Simulation summary

formula	space group	case	functional	remark	result
CoPtBr6	R-3	-	r2SCAN	-	formation energy -0.52 eV per atom
NaAlH4	Cmcm	-	GAM	-	static dielectric constant 6.8
Y3Au2In	P4/mmm	-	r2SCAN	without LO-TO splitting	highest zone-center phonon 168 cm⁻¹
Li2LaAgI6	P-3m1	-	PET-MAD-S 1.6 (machine-learned potential)	-	elastic constant C11 17.41 GPa; elastic constant C12 14.54 GPa; elastic constant C13 5.86 GPa; elastic constant C33 17.66 GPa; elastic constant C44 -0.45 GPa
CsInS2	R-3m	-	PET-MAD-S 1.6 (machine-learned potential)	-	elastic constant C44 21.78 GPa; Poisson's ratio (Hill average) 0.308; longitudinal speed of sound in a polycrystal 3.944 km/s; transverse speed of sound in a polycrystal 2.077 km/s; elastic Debye temperature 230.6 K
PbSi3Ge4	R3m	-1.5% biaxial strain in the (0001) plane	PET-MAD-S 1.6 (machine-learned potential)	-	volume 23.2 Å³ per atom
ordered In0.25Al0.75Sb0.25As0.75	P3m1	-3% biaxial strain in the (10-10) plane	LDA	-	volume 24.0 Å³ per atom
ordered Cd0.5Hg0.5Se0.25Te0.75	P3m1	-	HSE06	-	calculated smallest direct gap 0.247 eV